Simulation summary

1. ordered Ta1.5Nb1.5Pt in No. 155: MACE-MPA-0 (machine-learned potential) mean atomic volume 17.3 Å3/atom
2. MgCd2S3 (magnesium cadmium sulfide) in No. 36, (100) slab, slab thickness = 18.4 Å: r²SCAN theoretical direct band gap 2.568 eV
3. Al2InNP2 in No. 44, V_{In}× defect, 30-atom cell, μi = μi(pure element): r²SCAN+D3(BJ) (remark: doubtful: it includes the strain energy of another functional's geometry) E_form 4.82 eV
4. FeZnSn2O6 (iron zinc tin oxide) in No. 146, V_{O}× defect (site 1 of 2), 40-atom cell, μi = μi(pure element): BEEF-vdW (remark: doubtful: it includes the strain energy of another functional's geometry) E_form 3.33 eV
5. Ca4TiN4 in P-1, Bi substituting for Ti, 1 in 4: LDA net spin magnetisation per cell 0.983 μB, highest spin moment of any atom 0.252 μB
6. SiTe2, Sn_{Si} defect in a sheet, 1 in every 8 substituted: BLYP theoretical widest band gap in the vicinity of the Fermi level 1.271 eV, theoretical HOMO-LUMO gap 1.271 eV
7. (010)-oriented ordered Hf0.25Ti1.75N surface in No. 44, slab thickness = 3.5 Å: r²SCAN theoretical bandgap energy 0.00 eV
8. Sc5RuAu4 intermetallic in No. 123, (110) slab, slab thickness = 9.3 Å: r²SCAN DOS within ~0.2 eV of EF 0.716 states/eV per atom
9. MnPd10 intermetallic in No. 12, (100) slab, slab thickness = 13.4 Å: r²SCAN DOS within ~0.2 eV of EF 1.049 states/eV per atom, near-EF spin polarization -35.79 %, highest spin moment of any atom 4.241 μB
10. Fe4Ge in I4/m, (110) surface, 8.7 Å film: HSE12s net magnetization 2.47 μ_B/atom
11. (010)-oriented ordered Mg0.2Cd0.6Hg0.2Te surface in No. 8, slab thickness = 6.9 Å: HSE06 theoretical bandgap energy 2.23 eV
12. Ba2Au6Ge3 (barium gold germanide) in No. 157: TM DOS within ~0.4 eV of EF 0.427 states/eV per atom
13. HfRhCuAl intermetallic in No. 216, (110) slab, slab thickness = 4.4 Å: r²SCAN DOS within ~0.2 eV of EF 0.959 states/eV per atom
14. Sr2CoO2Cl2 in I4/mmm, Cu substituting for Co, 1 in 5: r²SCAN near-EF spin polarization -25.67 %, net spin magnetisation per cell 11 μB, highest spin moment of any atom 2.492 μB
15. L10 IrNb, Lu_{Nb} defect, Lu doping level: 6.25%: r²SCAN DOS within ~0.4 eV of EF 0.790 states/eV per atom
16. ordered GaTe0.375Se0.625 in No. 6, Te_{i}× defect, cell size N_atoms = 32: r²SCAN+D3(BJ) largest host-atom relaxation distance 0.794 angstrom
17. Co5Ge3 in P63/mcm, (10-11) surface, 7.4 Å film: PET-OMat-S (machine-learned potential) surface energy per unit area 1.54 J m⁻²
18. Al2BP3 in No. 44: HSE12s theoretical bandgap energy 1.53 eV
19. WHfSi2C4 in No. 156, Ga_{Si} defect (site 1 of 2), 1 in every 8 substituted: r²SCAN a 3.239 angstrom, cell parameter along the c axis 10.94 angstrom, ⟨d⟩ from the doped site to its 4 NNs 2.053 angstrom, volume change per atom 1.203 %
20. TiWB2 (titanium tungsten boride) in No. 38, V_{W}× defect, 28-atom cell, μi = μi(pure element): r²SCAN E_form 4.18 eV
21. Co5Ga intermetallic in No. 12: PBEsol+SOC theoretical bandgap energy 0.00 eV
22. Y4BSe2S in No. 65: PBEsol mean atomic volume 21.6 Å3/atom
23. ordered Ta0.5Nb0.5W3 in No. 123, V_{Nb}× defect, 32-atom cell, μi = μi(pure element): OFR2 (remark: doubtful: it includes the strain energy of another functional's geometry) E_form 4.47 eV
24. CoNi2Te2 (cobalt nickel telluride) in No. 72, (110) slab, slab thickness = 10.3 Å: r²SCAN DOS within ~0.2 eV of EF 0.710 states/eV per atom